HSE06 predicts that La on Hf's site next to Y on Hf's site in monoclinic HfO2 [P21/c] (charge -1, spin 1/2, about C1 symmetry, nucleus: La with 7 O at 2.24 to 2.44 Å, part of the defect, 2.3 Å from the atom with the most spin) (remark: this charge is never the stable one; the isotropic part lacks core polarization) has a ¹³⁹La Fermi contact hyperfine coupling of 173 MHz and a lanthanum-139 axial hyperfine parameter b (with A∥ = a + 2b) of 53.4 MHz.

PBEsol on HSE06 geometries gives the Hf-vacancy pair (Hf_La–V_O) in hexagonal La2O3 [No. 164] (charge -3, spin 1, on the O site with 4 La at a mean 2.39 Å, about Cs symmetry, nucleus: La with 6 O at 2.40 to 3.03 Å, 3.69 Å from the atom with the most spin, mean of 2 alike) (remark: hardly checked against measurements for such a metal; the ground state is unsure; the orbital term is left out, and may be large; the isotropic part lacks core polarization) a ¹³⁹La Fermi contact hyperfine coupling of 75.7 MHz and a lanthanum-139 axial hyperfine parameter b (with A∥ = a + 2b) of 9.00 MHz.